Simulation summary

Within HSE06 hybrid DFT, LiS (I4/mmm) is found to have a hole effective mass (harmonic mean over directions) of 0.772 m₀.

Cs2SF2Br4 (#139) was studied in TASK, where its hole effective mass (harmonic mean over directions) equals 1.874 m₀.

Ga3Al2N3As2 (#5) (+3% biaxial strain in the (001) plane, other dimensions held) was studied in r2SCAN meta-GGA (remark: doubtful), where its hole effective mass (harmonic mean over directions) equals 0.295 m₀.

Within DFT-LDA, lanthanum lutetium oxide (LaLuO3) (#156) is found to have a hole effective mass (harmonic mean over directions) of 1.155 m₀.